Simulation summary

Q: What does PBEsol give for SrAu3Ga2 in P6/mmm (remark: without LO-TO splitting)?
A: The highest Γ-point phonon frequency is 197 1/cm.

Task: estimate the HSE06 result for orthorhombic Cs$_{2}$Cu$_{2}$ZrTe$_{4}$ in C222 ((001)-plane biaxial strain: -2.25%).
Answer: atomic volume 33 Å^3/atom